Compound, Symmetry, System, Theory, Remark, Result
hexagonal close-packed Rh, -, "(11-20) facet, 8.2 Å thick film", LDA, doubtful: it includes the strain energy of another functional's geometry, E_surf 2.93 J/m²
pyrite-type PdSe2, -, "(001) facet, 6.3 Å thick film", PBEsol, -, E_surf 0.33 J/m²
tetragonal LaC2, I4/mmm, "N substituting for C, 1 in 16", PET-OMat-S (machine-learned potential), -, ΔE_sub -1.52 eV
half-Heusler ZrPtSn, -, "(110) facet, 9.1 Å thick film", r²SCAN+D3(BJ), -, theoretical band gap E_g 0.00 eV